Simulation summary

We ran r²SCAN on an O atom (bonded to 1 In, 1 Ga and 2 Zn; 3.59 Å from the defect) at an O vacancy (charge +2; the missing O was bonded to 1 In and 2 Ga; nearest metals Ga at 2.1 Å, In at 2.2 Å, Ga at 2.4 Å, Zn at 3.0 Å and Ga at 3.0 Å) in amorphous InGaZnO4 (cooled at 270 K/ps) (remark: not checked against measurements; a learned potential made the glass; includes a lasting rearrangement of the glass; without the cell's charged background, about 0.2 eV higher per unit of positive charge; with the core hole its sign may differ) and found that its initial-state ΔBE(O 1s) vs. the O mean in the defect-free film is 0.17 eV and its defect-induced initial-state shift in the O 1s binding energy of the same atom is 0.02 eV.